| Formula | Space group | System | Functional | Remark | log₁₀ K$_{eq}$ for the pairing reaction X + Y ⇌ XY at 100 °C (dilute limit, concentrations normalized per host atom) | log₁₀ K$_{eq}$ for the pairing reaction X + Y ⇌ XY at 400 °C (dilute limit, concentrations normalized per host atom) |
|---|---|---|---|---|---|---|
| cubic Mo | Im-3m | N–N interstitial–interstitial complex, supercell, N$_{sites}$ = 108 | PBEsol on rescaled r2SCAN geometries | not checked against measurements; the interaction reaches far, so further shells and periodic images may matter; only an order of magnitude, with no vibrational entropy | 5.0 | 3.0 |
| Ru | P63/mmc | F-H pair (F off-centre on a vacant Ru site and interstitial H), 96-site supercell | PBEsol on rescaled r2SCAN geometries | not checked against measurements; may include binding to the vacancy beside F; the interaction reaches far, so further shells and periodic images may matter; only an order of magnitude, with no vibrational entropy | 6.8 | 4.1 |